First-principles data

HSE run on baddeleyite-type HfO2, (In_Hf–Li_i) defect complex, charge +1, spin 1/2, about C1 symmetry, nucleus: In with 7 O at 2.11 to 2.46 Å and 1 Li at 2.36 Å, part of the defect, 4.44 Å from the atom with the most spin finished: quadrupole coupling eQVzz/h of ¹¹⁵In = 180 MHz, field-gradient asymmetry η = 0.63, net spin on the atom (in its Voronoi cell) = 0.003 electrons, net s spin on the atom (in its PAW sphere) = -0.005 electrons, net d spin on the atom (in its PAW sphere) = 0.008 electrons
PBEsol on HSE06 geometries run on diamond (C), In_C, charge 0, spin 1/2, about C3v symmetry, nucleus: In with 12 C at 1.89 to 2.61 Å, part of the defect, 1.95 Å from the atom with the most spin finished: quadrupole coupling eQVzz/h of ¹¹⁵In = 706 MHz, net spin on the atom (in its Voronoi cell) = 0.076 electrons